DFT results

Ag<sub>9</sub>BS<sub>6</sub> in P1, No. 1; r2SCAN meta-GGA; second-order elastic constant C<sub>45</sub>: -0.1 GPa; second-order elastic constant C<sub>46</sub>: 0.5 GPa; second-order elastic constant C<sub>56</sub>: -0.4 GPa
V<sub>14</sub>WAl in Cmmm, No. 65; r2SCAN meta-GGA; second-order elastic constant C<sub>44</sub>: 67.4 GPa; second-order elastic constant C<sub>55</sub>: 30.5 GPa; second-order elastic constant C<sub>66</sub>: 64.0 GPa
C<sub>4</sub>H<sub>16</sub>Mn<sub>2</sub>N<sub>2</sub>O<sub>14</sub>P<sub>2</sub> in P2<sub>1</sub>/c, No. 14; r²SCAN+U+rVV10; second-order elastic constant C<sub>44</sub>: 19.4 GPa; second-order elastic constant C<sub>55</sub>: 15.0 GPa; second-order elastic constant C<sub>66</sub>: 18.1 GPa; second-order elastic constant C<sub>15</sub>: 2.5 GPa; second-order elastic constant C<sub>25</sub>: 1.0 GPa; second-order elastic constant C<sub>35</sub>: 8.0 GPa
CeTi<sub>2</sub>O<sub>6</sub> in C2/c, No. 15; r2SCAN meta-GGA; second-order elastic constant C<sub>46</sub>: -12.0 GPa
Mn<sub>2</sub>Ga<sub>3</sub> in P4/m, No. 83; r2SCAN meta-GGA; second-order elastic constant C<sub>16</sub>: 10.1 GPa
ordered Hf<sub>0.75</sub>Zr<sub>0.25</sub>O<sub>2</sub> in P-1, No. 2; r2SCAN meta-GGA; second-order elastic constant C<sub>44</sub>: 93.7 GPa; second-order elastic constant C<sub>55</sub>: 139 GPa; second-order elastic constant C<sub>66</sub>: 96.9 GPa; second-order elastic constant C<sub>14</sub>: -0.3 GPa; second-order elastic constant C<sub>15</sub>: -2.1 GPa; second-order elastic constant C<sub>16</sub>: -47.6 GPa
G-phase Zr<sub>6</sub>Ni<sub>7</sub>Al<sub>16</sub>; r2SCAN meta-GGA; second-order elastic constant C<sub>11</sub>: 253 GPa; second-order elastic constant C<sub>12</sub>: 85.9 GPa; second-order elastic constant C<sub>44</sub>: 114 GPa
Ba3In3Al in C2/m; r2SCAN meta-GGA; second-order elastic constant C<sub>46</sub>: 2.4 GPa
GeTeSe in P1; r²SCAN+rVV10; second-order elastic constant C<sub>44</sub>: 7.8 GPa; second-order elastic constant C<sub>55</sub>: 7.3 GPa; second-order elastic constant C<sub>66</sub>: 13.5 GPa; second-order elastic constant C<sub>14</sub>: -4.2 GPa; second-order elastic constant C<sub>15</sub>: -0.5 GPa; second-order elastic constant C<sub>16</sub>: -0.7 GPa
Mn<sub>2</sub>CrGeS<sub>6</sub> in R3, No. 146; r2SCAN meta-GGA; second-order elastic constant C<sub>11</sub>: 138 GPa; second-order elastic constant C<sub>12</sub>: 59.8 GPa; second-order elastic constant C<sub>13</sub>: 56.5 GPa; second-order elastic constant C<sub>33</sub>: 127 GPa; second-order elastic constant C<sub>44</sub>: 39.8 GPa; second-order elastic constant C<sub>14</sub>: -5.3 GPa
MgAg<sub>2</sub>Sn in P4/mmm, No. 123; r2SCAN meta-GGA; second-order elastic constant C<sub>11</sub>: 109 GPa; second-order elastic constant C<sub>12</sub>: 54.5 GPa; second-order elastic constant C<sub>13</sub>: 61.3 GPa; second-order elastic constant C<sub>33</sub>: 102 GPa; second-order elastic constant C<sub>44</sub>: 21.8 GPa; second-order elastic constant C<sub>66</sub>: 26.0 GPa
BaAu<sub>4</sub>Ge<sub>2</sub> in C2/m, No. 12; r2SCAN meta-GGA; second-order elastic constant C<sub>46</sub>: -0.5 GPa
Y<sub>2</sub>Ni<sub>2</sub>Ga in Cmmm, No. 65; r2SCAN meta-GGA; second-order elastic constant C<sub>44</sub>: 39.4 GPa; second-order elastic constant C<sub>55</sub>: 53.8 GPa; second-order elastic constant C<sub>66</sub>: 55.1 GPa
Y<sub>3</sub>Rh<sub>2</sub>Si<sub>4</sub> in C2/m, No. 12; r2SCAN meta-GGA; second-order elastic constant C<sub>46</sub>: 1.4 GPa
Cs2KV3F12 in P-1; r²SCAN+U; second-order elastic constant C<sub>44</sub>: 22.7 GPa; second-order elastic constant C<sub>55</sub>: 20.6 GPa; second-order elastic constant C<sub>66</sub>: 21.9 GPa; second-order elastic constant C<sub>14</sub>: -0.1 GPa; second-order elastic constant C<sub>15</sub>: 3.8 GPa; second-order elastic constant C<sub>16</sub>: 3.3 GPa
VW<sub>6</sub>Cr in Cmmm, No. 65; r2SCAN meta-GGA; second-order elastic constant C<sub>11</sub>: 523 GPa; second-order elastic constant C<sub>12</sub>: 189 GPa; second-order elastic constant C<sub>13</sub>: 189 GPa; second-order elastic constant C<sub>22</sub>: 481 GPa; second-order elastic constant C<sub>23</sub>: 220 GPa; second-order elastic constant C<sub>33</sub>: 483 GPa